Calculated properties

## PdSe2 (space group Pbcn)
r²SCAN results
plasma frequency: 2.58 eV
rms Fermi velocity: 2.96 ×10⁵ m/s
resistivity times mean free path: 23.9 ×10⁻¹⁶ Ω m²
lowest plasma frequency: 2.44 eV
highest plasma frequency: 2.69 eV
resistivity times mean free path along best axis: 21.8 ×10⁻¹⁶ Ω m²

## Al5Ag2Sr (space group Immm)
r²SCAN results
plasma frequency: 5.31 eV
rms Fermi velocity: 9.21 ×10⁵ m/s
resistivity times mean free path: 16.5 ×10⁻¹⁶ Ω m²
lowest plasma frequency: 4.56 eV
highest plasma frequency: 6.33 eV
resistivity times mean free path along best axis: 11.8 ×10⁻¹⁶ Ω m²